Calculated properties

Q: What does r2SCAN on r2SCAN+rVV10 geometries give for a surface Ta atom (bonded to 10 Ta, and to S of the adsorbate; 0.1 Å above the adsorbate-free surface's top heavy atom; one of 2 alike) beside intact adsorbed EtSH on bare Ta(110) (coverage 0.81 per nm²) (remark: at best metastable, as a reacted form is lower)?
A: The Ta Bader charge (ground state) is 0.15 e and the Q_Bader of Ta (final state, incl. core-hole charge) is -0.58 e.